Simulation summary

rev-vdW-DF2 run on Hf(cyclo[CCHCHCHCH])(N(CH3)2)3 adsorbed on Si-terminated HfSi(210) (axes b < c < a) (remark: an adsorbate's ring lies on the surface, and has nearly left its metal) finished: longest Hf-N bond length in the adsorbate = 2.26 Å, longest C-N bond length in the adsorbate = 1.49 Å, Hf–C bond distance in the adsorbate = 2.35 Å, largest C-C bond length inside the adsorbate = 1.46 Å